Mg in fcc Rh at the Σ = 11 symmetric tilt boundary, GB plane (113), rotation axis [1-10], one solute atom per 0.84 nm² by DFT (r2SCAN) (remark: not checked against measurements) => free-surface segregation energy, ΔE_seg^FS, relative to substitutional solute in bulk Rh, with the solute where cleavage leaves it (negative = segregation favored) -0.83 eV